Within PBEsol, Ca1 Ga1 Ge1 Rh2 (100) in I4mm (8.3 Å film) is found to have an E_vac − EF of 4.20 eV.
Within optPBE-vdW, Hf3GeCN in P-3m1 (remark: doubtful: it includes the strain energy of another functional's geometry) is found to have an enthalpy of formation of -1.17 eV per atom.
A neutral vacancy on the aluminum sublattice (V_Al) (site 4 of 6) in Al11 Re4 in P-1 (30-atom cell, Re-rich) was studied in r2SCAN, where its energy of formation equals 2.15 eV.
Within r2SCAN, CaYIrZn in C2 is found to have a mean density of states in a window of roughly ±0.4 eV centred on EF of 0.593 states/eV per atom.
Be1 Hg2 Te3 (100) in Cmc2_1 (6.5 Å film) was studied in PBEsol, where its ionization energy equals 5.20 eV.
Within HSE06, Cs2 Sb1 Tl1 (010) in P2_1/m (4.7 Å film) is found to have a surface energy σ of 0.15 J/m^2.
S1 Sb1 Sc2 in R-3m was studied in SevenNet-l3i5 (machine-learned potential), where its elastic modulus C44 equals 42.28 GPa, its polycrystalline Poisson's ratio ν (Hill average) equals 0.333, its longitudinal acoustic velocity (polycrystalline average) equals 5.338 km s⁻¹, its speed of sound (shear waves, polycrystal) equals 2.672 km s⁻¹ and its elastic-constant Debye temperature TD equals 320.9 K.
Within PBEsol, a 2D sheet of As2 Se1 Te2 is found to have a theoretical widest band gap in the vicinity of the Fermi level of 0.765 eV and a theoretical E_gap (HOMO-LUMO) of 0.765 eV.
TiCo in Cmcm was studied in r2SCAN+rVV10, where its mean density of states in a window of roughly ±0.4 eV centred on EF equals 0.586 states/eV per atom.
K8 Na3 Tl13 in R-3m was studied in LDA (remark: doubtful: the average over energy may be far from the value at the Fermi level itself, and can even change the other way), where its mean density of states in a window of roughly ±0.4 eV centred on EF equals 0.463 states/eV per atom.
Ag1 Ca2 (110) in Pnma (3.5 Å film) was studied in HSE06, where its theoretical electronic band gap equals 0.00 eV.
Ge2 La1 Rh1 (001) in Cmcm (8.7 Å film) was studied in vdW-DF2, where its mean density of states in a window of roughly ±0.2 eV centred on EF equals 0.715 states/eV per atom.
Cr2Ga2Se3S3 in Cm was studied in vdW-DF2, where its directional harmonic mean hole mass ⟨1/mh*⟩⁻¹ equals 0.782 m0, its largest on-site spin moment equals 2.944 μ_B and its excess enthalpy over a mechanical mixture of Cmc21 CrGaSe3 and Cmc21 CrGaS3 equals 12.58 meV atom⁻¹.
Ga1 In1 Sn2 in P4/mmm was studied in r2SCAN+D3(BJ)-ATM (remark: doubtful: the k-mesh, or the interpolation on it, may be too coarse), where its mean density of states in a window of roughly ±0.4 eV centred on EF equals 0.374 states/eV per atom.
Within MACE-MPA-0 (machine-learned potential), Ni2 Si4 Ti1 V1 in I4/mmm is found to have an elastic modulus C44 of 74.06 GPa, a polycrystalline Poisson's ratio ν (Hill average) of 0.337, a longitudinal acoustic velocity (polycrystalline average) of 6.843 km s⁻¹, a speed of sound (shear waves, polycrystal) of 3.390 km s⁻¹ and an elastic-constant Debye temperature TD of 492.7 K.
A thin film exposing the (101) face of Al1 Cu4 Sc5 (about 13 Å thick ({510} on the underlying cubic axes), with Pd for the outermost Cu) was studied in PBEsol, where its E_vac − EF equals 3.74 eV.
Within r2SCAN+D3(BJ)-ATM, Ag5 Al3 (11-20) in R3m (5.8 Å film) (remark: doubtful: it includes the strain energy of another functional's geometry) is found to have a surface energy σ of 1.20 J/m^2.
Ba1 Ge1 Mg1 in Pnma was studied in r2SCAN, where its enthalpy of formation equals -0.59 eV per atom.
Within PBEsol, a neutral vacancy on the barium sublattice (V_Ba) in Al1 Ba2 Ge4 Mg3 in P-4m2 (30-atom cell) is found to have a mean density of states in a window of roughly ±0.4 eV centred on EF of 0.233 states/eV per atom.
Within WC, B1 Ge3 V5 in P6_3/mcm is found to have a mean density of states in a window of roughly ±0.4 eV centred on EF of 0.744 states/eV per atom.
Neutral antisite yttrium on the palladium sublattice (Y_Pd) (site 4 of 4) in Pd9 Ta1 Y2 in P4/mmm (24-atom cell) was studied in r2SCAN+rVV10+SOC, where its mean density of states in a window of roughly ±0.4 eV centred on EF equals 0.385 states/eV per atom.
The (001) surface of TiPd2 in I4/mmm (17.2 Å film) was studied in optB88-vdW, where its E_vac − EF equals 4.61 eV.
Within PBEsol, Bi1 Ir1 S1 (100) in Pca2_1 (12.3 Å film) is found to have an E_vac − EF of 4.57 eV.
Within r2SCAN, strontium incorporated on the rubidium sublattice (Sr_Rb) (site 2 of 2) in Cs1 I5 Rb4 in R-3m (1 in 12) is found to have a cell length a of 5.273 angstrom, a c-axis lattice parameter of 65.03 angstrom, a ⟨dNN⟩ (dopant site, 6-fold coordination) of 3.366 angstrom and a volume change per atom of -0.087 %.